Simulation summary

the reaction Al(N(CH3)2)2(Cp)* → Al(N(CH3)2)2* + (Cp)* on Al/Cu-terminated η2-CuAl(001) (axes b < c < a) was studied in harmonic transition-state theory on RPBE//rev-vdW-DF2 (remark: the barrier may be too low, as DFT didn't follow the whole path), where its log10 of the reverse rate constant in s⁻¹ at 300 °C, per site at unit coverages equals 3.6 and its reactive sticking coefficient at 300 °C (log10) equals -3.4.
An O atom (bonded to 4 Zn at 1.93 to 2.00 Å) in amorphous In-Zn oxide (In:Zn = 1:2) (defect-free, quenched sample 3) was studied in r²SCAN (remark: such values missed their lab check; a learned potential made the glass; the sign means little, as η is near 1), where its ¹⁷O quadrupolar coupling constant C_Q equals 2.01 MHz and its η_Q equals 0.94.
Interstitial Ar (Ar_i) in normal spinel magnesium aluminum oxide was studied in G₀W₀@r2SCAN + r2SCAN relaxation energies (remark: a lower state may be missing; the carriers may be the host's own; the host's gap may be too narrow; the carriers probably lie mostly on the host's atoms; not converged with the cell's size; not checked against measurements), where its transition level ε(+2/+1) measured from the VBM equals 3.24 eV.
Within r2SCAN+rVV10, polar orthorhombic (Pca21) ZrO2 with S on 1.56% of the anion sites (Zr32O63S supercell, zero stress) is found to have an average effective coordination number of Zr of 6.7, an average bond length l_av of Zr of 2.151 Å, an average effective coordination number of O of 3.4, an average bond length l_av of O of 2.148 Å, an average effective coordination number of S of 3.3 and an average bond length l_av of S of 2.453 Å.
Within HSE06 (partly with r2SCAN force constants) + T-matrix and Boltzmann transport, a Sc-for-C substitution (Sc_C) in 4H-silicon carbide (4H polytype, Sc on the hexagonal C site and relaxed off it, resembling an interstitial next to a vacancy, q = +3, 2 unpaired electrons, carrier scattering excluded, averaged over directions) (remark: the same calculation in r2SCAN missed its lab check on dopants that give free carriers; the defect's scattering is probably a little low; leaves out scattering by the defect's spin or reorientation; from a small supercell, whose images affect the defect strongly) is found to have a κ_ph (T = 300 K, n_def = 1 × 10¹⁷ cm⁻³) of 467 W m⁻¹ K⁻¹, a 300 K lattice thermal conductivity at a defect density of 1E18 cm-3 of 434 W m⁻¹ K⁻¹, a lattice heat conductivity for 1 × 10¹⁹ defects per cubic centimeter at 300 K of 312 W m⁻¹ K⁻¹ and a κ_latt(300 K) at a defect concentration of 1×10²⁰ cm⁻³ of 149 W m⁻¹ K⁻¹.
Within HSE06-D3(BJ)//r2SCAN+rVV10 with a ωB97M-V cluster correction, the etch step Br2(g) → Br (on a further Si) + Br (on a further Si), with the surface's Si-Si parted (the first reaction of Br2 near the Si-Si back bond of (*Si)SiF3; once the site has reacted with 2 F2) on (2×1)-reconstructed Si(100) surface with each dimer atom capped by a single F (A_cell = 1.18 nm²) (remark: not checked against measurements) is found to have a pre-reaction adsorption energy (negative = favorable) of -0.25 eV and an energy of the product state with respect to the non-interacting reactants of -2.88 eV.
Within r²SCAN, an In atom (with a share of the trapped electrons; neighbours O at 2.08, 2.09 and 2.28 Å; nearest metal Zn at 2.60 Å; 2.93 Å from the defect) at interstitial H (charge -1; as a hydroxyl; nearest metals Zn at 2.4 Å, In at 2.8 Å, In at 2.9 Å, In at 3.0 Å and In at 3.1 Å) in amorphous In-Zn oxide (In:Zn = 2:1) (remark: such values missed their lab check, which had only other elements; a learned potential made the glass; metals trap two of the electrons, and in HSE06 such forms are almost never as stable as charge +1; the sign means little, as η is near 1) is found to have a ¹¹⁵In quadrupolar coupling constant C_Q of 357 MHz and a η_Q of 0.85.
Within r2SCAN on r2SCAN+rVV10 geometries, a Hf atom (bonded to 3 N and C, and to 3 Co and Si of the surface) of intact adsorbed HfCp(NMe2)3 on bare CoSi2(111), ending in a Si-Co-Si trilayer (coverage 0.91 per nm²) (remark: partly dissociated, with a bond stretched by over 18%) is found to have an initial-state Bader charge of Hf (no core hole) of 2.09 e, a final-state partial charge on Hf from Bader analysis, including the charge of the core hole of 1.75 e and a core-hole-induced increase in the adsorbate's Bader electron count (overestimates CT) of 1.12.
the gas-phase abstraction Ga(CH3)3 + Br → Ga(CH2)(CH3)2 + HBr was studied in ωB97M-V//ωB97X-D3(BJ), where its H(products) − H(reactants) at 298 K equals 57.0 kJ mol⁻¹, its free enthalpy of reaction Δ_rG at 100 °C and 1 bar equals 45.1 kJ mol⁻¹, its free enthalpy of reaction Δ_rG at 200 °C and 1 bar equals 41.3 kJ mol⁻¹, its free enthalpy of reaction Δ_rG at 300 °C and 1 bar equals 37.4 kJ mol⁻¹ and its free enthalpy of reaction Δ_rG at 400 °C and 1 bar equals 33.3 kJ mol⁻¹.
Within PBE0-D3(BJ)//ωB97X-D3(BJ), the gas-phase ion-pair formation e⁻ + NMe2Pr → nPr⁻ + NMe2⁺ (rearranged) + e⁻ (parent molecule: N,N-dimethylpropylamine) (remark: not checked against measurements) is found to have a thermochemical threshold E_th(0 K) of 9.19 eV.
Within HSE06, the fluorine-on-oxygen substitutional defect in amorphous indium-gallium-zinc oxide (In:Ga:Zn molar ratio of 1:1:4) (remark: a learned potential made the glass; not checked against measurements; a lower hop is often missed; one hop doesn't show how mobile it is) is found to have a std. dev. over sites of the minimum single-hop F migration energy, charge state +1 of 0.65 eV.
Within r²SCAN, the vacancy–Ca complex (V_Al–Ca_Al) in wurtzite aluminum nitride (spin state with total moment 1 μB for defect charge -1 and 2 μB for defect charge -2, metastable form of the defect at charge -1) (remark: may be a broken-symmetry spin state; the pair isn't bound at some charges; this method missed its lab check) is found to have a transition level ε(−1/−2) measured from the VBM of 1.59 eV and a transition level ε(−1/−2) measured down from the CBM of 3.31 eV.
The Te–Si complex (Te_P–Si_Ga) in zincblende gallium(III) phosphide [F-43m] (charge 0, C3v symmetry, local vibrational mode: the highest of 3, 2-fold degenerate) was studied in HSE06 at r2SCAN's lattice, where its harmonic mode frequency ω (64-site supercell, Brillouin zone sampled at one point) equals 464 cm⁻¹.
The band of the rock of CH3 bonded to Si (mixed with the antisymmetric Si-C stretch of CH3 bonded to Si; the 2nd highest in wavenumber of 3 such; 2 modes per cell) at the reacting site before the step Cl* + SiMe3* → SiMe3Cl (earlier: SiMe3Cl dissociates at its bond to Cl) on pristine Ir(111) (1.0 nm² per periodic cell) was studied in r2SCAN+rVV10, where its relative contribution of the named vibration to the band equals 57 %.
Se-doped wurtzite ZnO (2.08% anion substitution) (Zn48O47Se cell at zero stress, uniform ferroelectric switching through the h-BN-like structure) was studied in LDA (remark: the same calculation in r2SCAN+rVV10 missed its lab check; real films switch at far lower fields), where its intrinsic coercive field from max. dE/dP along the path, forward switching equals 20.6 MV/cm and its E_c,int from the path's maximum slope, backward direction equals 20.9 MV/cm.
The band of the O-H stretch of weakly hydrogen-bonded OH bonded to Si (one mode per cell) at the reacting site after the step O-H* + Ir(MeCp)(chd) → O-Ir(chd)* + MeCpH (chd = 1,3-cyclohexadiene) on (101) surface of α-cristobalite SiO2 with 4.9 Q³ silanols/nm² (1.6 nm² per periodic cell) was studied in PBEsol (remark: not checked against measurements; the product may have lower forms), where its I_IR per cell (E ⊥ surface) equals 0.8 km/mol.